DFT results

r²SCAN+rVV10 gives Ta₂In₃O₆ in C2/m, monoclinic an elastic shear modulus of 30 GPa and a modulus of elasticity of 82 GPa. PBEsol gives Zn₂PrN₂ in P3̄m1, trigonal an elastic shear modulus of 80 GPa and a modulus of elasticity of 203 GPa. r2SCAN gives PtCo₃ in I4/mmm, tetragonal an elastic shear modulus of 85 GPa and a modulus of elasticity of 224 GPa. r2SCAN predicts that Hf₂YN₃ in I4/mmm, tetragonal has an elastic shear modulus of 169 GPa and a modulus of elasticity of 410 GPa. r²SCAN+rVV10 predicts that Ag₃NOF₁₀ in P1, triclinic has an elastic shear modulus of 9 GPa and a modulus of elasticity of 25 GPa. r2SCAN gives BiPtK in P2₁3, cubic an elastic shear modulus of 8 GPa and a modulus of elasticity of 23 GPa. r²SCAN+U predicts that W₃V₂O₁₄ in P2₁/c, monoclinic has an elastic shear modulus of 41 GPa and a modulus of elasticity of 99 GPa. r²SCAN+D4 gives AlGaCuF₇ in P1̄, triclinic an elastic shear modulus of 29 GPa and a modulus of elasticity of 67 GPa. r²SCAN+rVV10 predicts that ScYTe₆ in Amm2, orthorhombic has an elastic shear modulus of 24 GPa and a modulus of elasticity of 61 GPa. r2SCAN gives AlBN₂ in I4̄2d, tetragonal an elastic shear modulus of 191 GPa and a modulus of elasticity of 466 GPa. r2SCAN gives Ir₂Tb₂Ge in C2/c, monoclinic an elastic shear modulus of 42 GPa and a modulus of elasticity of 115 GPa. r²SCAN+U gives TcMoLaSrO₆ in Pc, monoclinic an elastic shear modulus of 77 GPa and a modulus of elasticity of 201 GPa. r2SCAN predicts that Pb2In2S5 in C2/m has an elastic shear modulus of 18 GPa and a modulus of elasticity of 46 GPa. r2SCAN predicts that TiTc3 in Fm-3m has an elastic shear modulus of 124 GPa and a modulus of elasticity of 323 GPa. r2SCAN gives Co₆MnAs₄ in P6̄m2, hexagonal an elastic shear modulus of 66 GPa and a modulus of elasticity of 175 GPa. PBEsol predicts that SnInNb₄Ta₂ in Pmmm, orthorhombic has an elastic shear modulus of 39 GPa and a modulus of elasticity of 109 GPa.